Within DFT-PBEsol, AlNbO4 [P21/c] (at 9 GPa) is found to have a hole mass (harmonic mean over directions) of 1.615 m_e.
Within DFT-PBE, LiNbO3-type zinc metagermanate (+2% (10-10) biaxial strain, out-of-plane dimension fixed) is found to have a mean distance to the nearest neighbour of 1.939 Å and a shortest distance from O to its first shell of neighbours of 1.911 Å.
Within HSE06@PBE, orthorhombic caesium peroxide [Immm, No. 71] (using the RbO cell parameters) is found to have a computed smallest direct gap of 3.636 eV.
Within TPSS, orthorhombic NbO6Pb2Sc [Amm2, No. 38] (remark: doubtful) is found to have an electron effective mass of 0.96 m_e.
Within SevenNet-0 (machine-learned potential), Mn6AlGaC2 [P4/mmm] is found to have an elastic constant C44 of 21.00 GPa.
Within PET-OMat-S (machine-learned potential), CuCo4AlSe8 [F-43m] is found to have a formation energy of -0.38 eV/atom.
Ge2SiC [Cm] (+3% uniaxial strain along [001]) was studied in PET-MAD-S 1.6 (machine-learned potential), where its volume equals 16.2 Å³/atom.
A nanosheet of MoReS4 was studied in MACE-MPA-0 (machine-learned potential), where its formation energy equals -0.67 eV/atom.
Within DFT (LDA), rhombohedral Bi2MnTe4 [R-3m, No. 166] (+4.5% uniaxial deformation along [11-20], cell otherwise fixed) (remark: not the ground state) is found to have a magnetic moment of 0.71 μB/atom.
Within DFT-PBEsol, L12 AgPt3 (-4.5% uniaxial deformation along [001], cell otherwise fixed) is found to have a density of states within about 0.2 eV of the Fermi level of 0.837 states/eV per atom, a mean Fermi velocity of 4.519 10⁵ m/s, an energy relative to the unstrained cell of 31.81 meV/atom and a uniaxial stress, positive in tension of -15.53 GPa.
L10 PdPt [P4/mmm, No. 123] was studied in DFT-PBE, where its lowest optical phonon at the zone centre (negative if imaginary) equals 140.1 cm⁻¹.
Within DFT-PBE, Ti [Im-3m] (at 1.5 GPa) is found to have a lattice constant a of 3.235 Å, a density of 4.696 g/cm³, a mean distance to the nearest neighbour of 2.802 Å, a shortest distance from Ti to its first shell of neighbours of 2.802 Å, a longest distance from Ti to its first shell of neighbours of 2.802 Å and a change in volume of -1.355 %. In the lab, Ti (BCC, Im-3m) at ambient pressure shows a = 3.32 Å (above 882 C). In the lab, Ti (β, bcc, Im-3m) at ambient pressure shows a density of 4.4 g/cm³ (high-temperature phase).
orthorhombic CuPt3 [Pmmm, No. 47] was studied in WC, where its density of states within about 0.2 eV of the Fermi level equals 1.392 states/eV per atom and its mean Fermi velocity equals 2.649 10⁵ m/s.
tetragonal AgLiO [P4/mmm, No. 123] (under an applied pressure of 2.5 GPa) was studied in DFT-PBE, where its volume equals 12.0 Å³/atom.
Within rev-vdW-DF2, Sc3In2N5 [Immm] (at 5 GPa) is found to have a computed smallest direct gap of 1.054 eV.
Mg6SnAs [Amm2] was studied in DFT-PBEsol, where its density equals 3.203 g/cm³, its mean distance to the nearest neighbour equals 2.894 Å, its lattice constant a equals 5.095 Å, its lattice constant b equals 5.979 Å, its lattice constant c equals 11.55 Å and its mean distance from the As site to its 8 nearest neighbours equals 2.925 Å.
Within PET-MAD-S 1.6 (machine-learned potential), monoclinic Cl8S2Sb2Zn3 [C2/m, No. 12] is found to have a bulk modulus of 25 GPa.
trigonal Cd2SSe [P3m1, No. 156] (using the Hg2SSe cell parameters) was studied in DFT (LDA), where its Poisson's ratio (Hill average) equals 0.357, its longitudinal speed of sound in a polycrystal equals 3.855 km/s, its transverse speed of sound in a polycrystal equals 1.818 km/s and its elastic Debye temperature equals 204.1 K.
hexagonal Ni2Sn [P63/mmc, No. 194] was studied in DFT-r2SCAN, where its density equals 9.596 g/cm³, its mean distance to the nearest neighbour equals 2.506 Å, its lattice constant a equals 4.248 Å, its lattice constant c equals 5.228 Å and its mean distance from the Sn site to its 11 nearest neighbours equals 2.660 Å.
Zn2SnGeO6 [R3] was studied in DFT-PBE, where its lowest optical phonon at the zone centre (negative if imaginary) equals 106.8 cm⁻¹.
Within PBE+D3, trigonal AlAs3Ga2 [P3m1, No. 156] is found to have a volume of 23.4 Å³/atom.
Within DFT-r2SCAN, a nanosheet of SbScSeTe2 (remark: doubtful) is found to have an electron affinity of 5.07 eV.
Pb2HfZrO6 [Fm-3m] was studied in SCAN, where its volume equals 14.0 Å³/atom.
orthorhombic CCrNTi [Pmmm, No. 47] was studied in MACE-MPA-0 (machine-learned potential), where its shear modulus (Hill average) equals 116.4 GPa, its Young's modulus (Hill average) equals 293.3 GPa, its Poisson's ratio (Hill average) equals 0.260, its longitudinal speed of sound in a polycrystal equals 7.837 km/s, its transverse speed of sound in a polycrystal equals 4.462 km/s and its elastic Debye temperature equals 711.5 K.